Formula; Symmetry; Case; Functional; Remark; Result
Ti4TaRu; C2/m; Hf substituting for Ti (next to 1 Ru), 1 in 24; HSE06 hybrid DFT; -; energy of substitution 0.55 eV
(010) Mo₂BaF₈ surface; Immm, no. 71; 12.5 Å film; r2SCAN meta-GGA; not the ground state; largest local magnetic moment (spin contribution) 1.931 μB
hafnium mononitride (HfN); P6₃/mmc, no. 194; neutral C interstitial, 36-atom cell, N-rich; GGA-PBEsol; -; formation energy E_f 4.80 eV
(100) MnCoS₃ surface; P2₁/m, no. 11; 11.3 Å film; GGA-PBEsol; -; surface energy γ 0.81 J/m²